r2SCAN run on Hf2TiRu3 in P4/mmm finished: states at Fermi level with spin-orbit coupling = 0.20 per eV per atom, cohesive energy with spin-orbit coupling = 6.67 eV/atom
r2SCAN+rVV10 run on BiRbRh2Sb in #107 finished: states at Fermi level with spin-orbit coupling = 0.35 per eV per atom
r2SCAN+rVV10 run on Br5Cl2Cs3Pu2 in #139 finished: states at Fermi level with spin-orbit coupling = 1.47 per eV per atom
r2SCAN run on O12Pu3Sr5 in #189 finished: states at Fermi level with spin-orbit coupling = 0.38 per eV per atom